Calculated properties

compound & symmetry & theory & reflectance (450 nm) [%] & reflectance (550 nm) [%] & reflectance (633 nm) [%] & reflectance (650 nm) [%] \\
\hline
SrBa$_2$Ge$_6$ & Immm, no. 71 & r²SCAN & 41 & 36 & 36 & 35 \\
InAgHf$_4$ & Cmmm, no. 65 & r²SCAN & 51 & 51 & 55 & 55 \\
Tl$_2$MgSc & P4/mmm, no. 123 & r²SCAN & 57 & 66 & 68 & 69 \\
VO$_2$Te & C2/m, no. 12 & r2SCAN+U+rVV10 & 53 & 48 & 58 & 59 \\